Within rev-vdW-DF2, substitutional Hf on a top-layer Si site of the Mo/Si-terminated tetragonal MoSi2(110) surface is found to have a Hf height above the topmost atoms of the clean surface of 0.25 Å, an off-site displacement of Hf of 0.26 Å, a d_min(Hf–Si) of 2.63 Å, a d_min(Hf–Mo) of 2.70 Å, a Bader effective charge of Hf of 1.18 e and a maximum host-atom displacement Δr_max of 0.12 Å.